Within r²SCAN, Ni at the Σ11 symmetric tilt grain boundary of bcc Mo with boundary plane (113) and tilt axis [1-10] (substitutional at the most compressed Mo site, one solute per 0.99 nm²) (remark: this method missed its lab check) is found to have a solute segregation energy, referenced to a substitutional site in bulk Mo (negative values favour segregation) of -1.53 eV.